Sm<sub>3</sub>Ga<sub>5</sub>HfO<sub>14</sub> [#143]
functional: DFT (r2SCAN)
remark: 4f levels left out
computed band gap: 4.44 eV